formula  symmetry  case  method  remark  result  experiment
Cd1 Ni2 Pd9 Te2  P4/mmm  -  r²SCAN  the magnetic order is undecided  magnetic moment 0.16 μ_B/atom  -
Ag1 As1 Ba1  P6₃/mmc  -  r²SCAN  -  Debye average elastic wave velocity (vm) 2.49 km/s; maximum speed of sound in any direction 4.20 km/s; slowest speed of sound in any crystal direction 2.12 km/s; longitudinal acoustic impedance of the polycrystalline aggregate 24.4 MRayl; κ_min (Cahill, 300 K) 0.49 W m-1 K-1  -
Bi6Po2Te4Se3  C2/m  -  rev-vdW-DF2  -  magnetic moment 0.00 μ_B/atom  -
Au2 O5 Pb1  P-1  -  r²SCAN+rVV10  -  formation enthalpy -0.42 eV atom⁻¹  -
Ge3N4  Pnma  -  HSE06  -  theoretical min. direct gap 3.05 eV  -
Mn1 O1  P4₂/mnm  transition: Néel  r²SCAN+U fit to orders  -  Curie–Weiss temperature ΘCW from exchange parameters fitted to magnetic orderings -780 K  Mn1 O1 (fcc, Fm-3m): Curie-Weiss temperature = -610 K
Bi1 Cs1 Mn4 Te3(113) surface  Amm2  -  r²SCAN+rVV10  -  γ_surf 0.41 J/m2  -
Hf1 Mo1 Se6 Ta1  P3  -  r²SCAN+rVV10  -  formation enthalpy -1.00 eV atom⁻¹  -